free-standing brookite TiO2 nanosheet with (010) faces and 6 cation layers, Miller indices referred to a 9.2 × 5.4 × 5.1 Å cell, 2 HF adsorbed per 47 Å² surface cell on each side | r²SCAN+rVV10 (remark: not checked against measurements; sensitive to the arrangement of H) | mean bond length of F bound to 1 cation (at the face with the lower vacuum level) 1.80 Å | mean Bader charge of F bound to 1 cation (at the face with the lower vacuum level) -0.66 e | mean bond length of O bound to 2 cations (at the face with the lower vacuum level) 1.81 Å | mean Bader charge of O bound to 2 cations (at the face with the lower vacuum level) -1.07 e | mean bond length of O bound to 3 cations (at the face with the lower vacuum level) 1.96 Å | mean Bader charge of O bound to 3 cations (at the face with the lower vacuum level) -1.18 e
vacuum-separated Hf0.5Zr0.5O2 (110) slab containing 8 cation layers and constructed from the monoclinic structure (space group P21/c), Hf/Zr in alternate layers, double-sided adsorption, 3 HF per side, cell area 38 Å² | r²SCAN+rVV10 (remark: not checked against measurements; sensitive to the arrangement of H) | mean bond length of F bound to 1 cation (at the face with the lower vacuum level) 1.98 Å | mean Bader charge of F bound to 1 cation (at the face with the lower vacuum level) -0.74 e | mean bond length of F bound to 2 cations (at the face with the lower vacuum level) 2.16 Å | mean Bader charge of F bound to 2 cations (at the face with the lower vacuum level) -0.78 e | mean bond length of O bound to 3 cations (at the face with the lower vacuum level) 2.08 Å | mean Bader charge of O bound to 3 cations (at the face with the lower vacuum level) -1.30 e
a free-standing (0001) film of 6 cation layers cut from wurtzite (P63mc) GaN, 2×2 cell, with 2 × (F⁻ added on the positive face and H⁺ added on the negative face) per 35 Å² cell | r²SCAN+rVV10 (remark: not checked against measurements) | mean bond length of F bound to 1 cation (at the polarization's positive face) 1.79 Å | mean Bader charge of F bound to 1 cation (at the polarization's positive face) -0.76 e | mean bond length of F bound to 2 cations (at the polarization's positive face) 2.06 Å | mean Bader charge of F bound to 2 cations (at the polarization's positive face) -0.77 e | mean bond length of N bound to 3 cations (at the polarization's positive face) 1.94 Å | mean Bader charge of N bound to 3 cations (at the polarization's positive face) -1.54 e